Computed values

Q: What does PBEsol+U, on the structure from r2SCAN, of the electrons alone, at long wavelengths give for tetragonal MnMgTe₂ in I-42d?
A: The birefringence is 0.004 and the refractive index n is 2.474.

Task: estimate the DFT-r2SCAN result for a (110)-oriented surface of monoclinic rubidium dichromate in C2/c (spin polarisation off).
Answer: specific surface energy 0.2 J/m^2

Task: estimate the r2SCAN, with independent particles result for orthorhombic ZnAg₂Ba₆ in Fmmm.
Answer: film extinction coefficient at 248 nm 1.40 and optical constant n of the film at a wavelength of 248 nm 1.04

Task: estimate the DFT-r2SCAN result for tetragonal Nd₅GeSe₄ in I4/m.
Answer: bulk modulus B0 74 GPa